Calculated properties

With r2SCAN meta-GGA, we obtain for chlorine trapped by the molybdenum vacancy in MoN in Pnma, no. 62 (Cl coordinated by 5 Mo and 6 N, host N displaced from the lattice sites) a shortest Cl-Mo distance of 2.34 Å, a shortest Cl-N distance of 2.68 Å, a distance of Cl from the nearest ideal N site (a vacated one) of 0.38 Å and a distance of Cl from the nearest vacated Mo site of 1.8 Å.